Simulation summary

* Ta2N (ditantalum nitride) (P-31m), Zn diffusing by the vacancy mechanism, occupying the Ta lattice site, associated with a missing Ta atom: r2SCAN net Bader charge of the Zn atom in the transition state 0.11 e, m_Zn at the TS 0 μB, relaxation volume at the saddle point -0.2 Å3, nearest zinc-nitrogen distance at the transition state 2.15 Å, nearest zinc-tantalum distance at the transition state 2.59 Å
* zinc in place of an ruthenium atom in amorphous Ru50Zr50, mean value over the sites sampled: r2SCAN (remark: a learned potential made the glass) Bader charge on the Zn atom -0.62 e, volume assigned to zinc by Bader partitioning of the charge density 17.2 Å3, magnetic moment on Zn 0 μB, separation of the zinc atom from its closest neighbor 2.65 Å